DFT results

According to HSE06 hybrid DFT, the (010) surface plane of TiO2 [Pnma, No. 62] (3.8 Å thick) has an electron affinity (EA) of 3.74 eV. Experimentally, TiO2 (rutile, P42/mnm) has an electron affinity of 4 eV (single crystal, derived from Au barrier height, assuming effective mass 9 m0, Au Schottky barrier).
According to r2SCAN meta-GGA, ordered In0.5Ga0.5S0.5Se0.5 [P-6m2, No. 187] (remark: doubtful: it includes the strain energy of another functional's geometry) has a ΔEf of -0.69 eV per atom.
According to DFT (PBE), the (11-20) surface of TiNbC2 [R-3m] (9.3 Å film) (remark: doubtful: it includes the strain energy of another functional's geometry) has an E_surf of 3.36 J/m².
At the PBE+D3(BJ) level, Nb3SeS5 [Cm, No. 8] shows a mean interatomic distance between selenium and its 3 nearest neighbouring atoms of 2.601 Å and a mean interatomic distance between sulfur and its 3 nearest neighbouring atoms of 2.464 Å.
According to DFT (PBE), BaCaTiNbO6 [P4mm, No. 99] (remark: doubtful: the cell and its end members may not have kept one structure) has a formation energy referenced to the P4/mmm phases of Ba2TiNbO6 and Ca2TiNbO6 of -1.558 meV atom⁻¹.
According to DFT (PBE), the (11-20) surface plane of Ga3PAsSb [P3m1, No. 156] (6.2 Å thick) has an ionisation energy of 5.00 eV.
At the DFT (PBE) level, a nitrogen-on-oxygen substitution (N_O) in tausonite (SrTiO3) (1 out of 24) shows a net spin magnetic moment per cell of 1 μB and a maximum site-projected spin moment of 0.468 μB.
At the PET-OMat-S (machine-learned potential) level, HfTiNbVO8 [Pm, No. 6] shows a max. Γ phonon freq. (computed cell) of 769.6 cm⁻¹ and a formation energy referenced to the P2/m phases of HfTi2VO8 and HfNb2VO8 of -26.02 meV atom⁻¹.
At the DFT (PBEsol) level, the (001) surface plane of ordered Hf0.5Ti0.5O2 [P2/c, No. 13] (10.1 Å thick) shows an E_surf of 1.18 J/m².
According to HSE06 hybrid DFT, a 2D sheet of ordered InI0.5Cl0.5 has a calculated bandgap of 2.64 eV.
According to HSEsol, Li2MgPb [P63/mmc] has a calculated bandgap of 0.00 eV.
At the DFT (PBEsol) level, the (11-20) surface of Hg [P63/mmc] (21.1 Å film) shows a WF of 4.72 eV. In the lab, Hg (solid, R-3m) shows a work function of 4.43 eV (polycrystal, 173 K).
According to HSE03, CaZnC2O6 [R-3] has a calculated width of the largest electronic gap close to EF of 5.896 eV and a calculated energy gap between occupied and unoccupied states of 5.896 eV.
At the DFT (PBEsol) level, the (001) surface plane of PdSe2 [Pa-3, No. 205] (9.4 Å thick) (remark: doubtful: it includes the strain energy of another functional's geometry) shows an E_surf of 0.45 J/m².
According to DFT (PBE), YInAl4N6 [Cm, No. 8] has a hole effective mass (harmonic mean over directions) of 1.340 m_0.
At the PW91 level, Ag substituting for Mg in MgZn3O4 [P3m1] (1 in 4) (remark: doubtful: it includes the strain energy of another functional's geometry) shows an energy of substitution of 6.47 eV.
At the r2SCAN meta-GGA level, the (010) surface plane of Ta2W2Mo [Cm, No. 8] (4.5 Å thick) shows a density of states N(E) averaged over approximately EF ± 0.2 eV of 1.187 states/eV per atom.
At the r2SCAN meta-GGA level, NiCuSb2 [P-3m1] shows a calculated bandgap of 0.00 eV.
According to DFT (PBEsol), a neutral vacant hafnium site (Va_Hf) in HfN [P6_3/mmc, No. 194] ((0001)-oriented, in-plane biaxial strain of +1%, supercell size 36 atoms) has an average outward relaxation of the first-neighbor shell around the defect of 0.106 Å and a largest atomic shift in the host crystal of 0.111 Å.
At the DFT (PBE) level, the (100) surface plane of TaNbO5 [Pmn2_1, No. 31] (5.8 Å thick) shows a calculated smallest direct gap of 2.518 eV.
According to PBE+D3(BJ), a bismuth-on-selenium substitution (Bi_Se) (next to 3 Sn) in SnZnSe2 [R3m, No. 160] (1 out of 14) has an energy of substitution of 0.99 eV.
According to DFT-LDA, a neutral vacant molybdenum site (Va_Mo) in KMo2AgC2 [P-6m2, No. 187] (supercell of 24 atoms) has a density of states N(E) averaged over approximately EF ± 0.4 eV of 0.582 states/eV per atom.
According to DFT (PBE), a selenium-on-bromine substitution (Se_Br) in Cs2AgInBr6 [I4/mmm, No. 139] (1 out of 18) (remark: doubtful) has a net spin magnetic moment per cell of 0.334 μB and a maximum site-projected spin moment of 0.118 μB.
According to LAK, the (100) surface plane of In3PAsSb [Imm2, No. 44] (8.7 Å thick) has a calculated smallest direct gap of 1.041 eV.
At the r²SCAN+rVV10 level, a 2D sheet of CdI2-type FeBr2 [P-3m1, No. 164] (4-layer stack) shows a WF of 5.22 eV.
According to optB86b-vdW, a gallium-on-silicon substitution (Ga_Si) in Ge5Si [Cm, No. 8] (+1.5% biaxial strain in the (11-20) plane (cubic {110}), 11.1% Ga substitution) has a calculated energy gap between occupied and unoccupied states of 0.000 eV.
According to r2SCAN meta-GGA, Sc6AlInN8 [Pmm2] has a ΔEf of -1.78 eV per atom.
According to DFT (PBE), ordered LiAgSnSb1.5As0.5 [Fmm2, No. 42] has a crystallographic density Dx of 5.537 g cm⁻³, a nearest-neighbor distance averaged over all atoms of 2.719 Å, a cell length a of 9.257 Å, a unit-cell parameter b of 9.419 Å, a length of lattice vector c of 12.48 Å and a mean interatomic distance between antimony and its 6 nearest neighbouring atoms of 2.884 Å.
At the DFT (PBEsol) level, MnFe2Co2Ni7 [Pmmm, No. 47] shows a density of states N(E) averaged over approximately EF ± 0.4 eV of 0.882 states/eV per atom, a spin polarization around the Fermi energy of -39.63 % and a maximum site-projected spin moment of 3.087 μB.
At the r2SCAN meta-GGA level, a selenium-on-antimony substitution (Se_Sb) (site 1 of 2) in In3As2Sb [Pm, No. 6] (1 out of 4) (remark: doubtful) shows an energy of substitution of -0.41 eV.
According to DFT (PBE), Fe substituting for Cr in a sheet of CrMn2O6 (1 in 4) has a cell length a of 5.010 Å, a vertical height h between the lowest and highest atoms of 1.923 Å, a ⟨dNN⟩ (dopant site, 6-fold coordination) of 1.915 Å and a change in the in-plane area per atom of -0.369 %.
According to optB88-vdW, a 2D sheet of HfTe2 [P-3m1, No. 164] (2-layer stack) has a WF of 4.97 eV.